DFT results

compound; system; theory; remark; mean phonon-defect scattering rate from the force-constant change alone (2 THz) [ns⁻¹]; mean phonon-defect scattering rate from the force-constant change alone (3 THz) [ns⁻¹]; mean phonon-defect scattering rate from the force-constant change alone (4 THz) [ns⁻¹]; mean phonon-defect scattering rate from the force-constant change alone (6 THz) [ns⁻¹]; mean phonon-defect scattering rate from the force-constant change alone (8 THz) [ns⁻¹]; mean phonon-defect scattering rate from the force-constant change alone (12 THz) [ns⁻¹]
beta-carborundum; Ag_Si, 1×10^20 uncharged defects per cm³, each with 3 unpaired electrons; PBEsol (partly with r²SCAN force constants) + T-matrix and Boltzmann transport; "the same calculation in r2SCAN missed its lab check; leaves out scattering by the defect's spin or reorientation; from a small supercell, whose images affect the defect strongly"; 0.13; 0.77; 3.2; 87; 110; 87